## β-Si3N4(0001) with surface group densities of 6.0 nm⁻² for NH2 and 6.0 nm⁻² for NH, etch step (*N)SiF3 + CHF3(g) → *N(CHF2) + SiF4(g) (CHF3 breaking the last Si-N back bond; once the site has reacted with 2 HF), 1.50 nm² slab model
r2SCAN+rVV10 results
highest occupied level of the slab (before the step, relative to vacuum): -4.72 eV
lowest unoccupied level of the slab (before the step, relative to vacuum): -0.74 eV
highest occupied level of the slab (after the step, with any gaseous product gone, relative to vacuum): -4.67 eV
lowest unoccupied level of the slab (after the step, with any gaseous product gone, relative to vacuum): -0.70 eV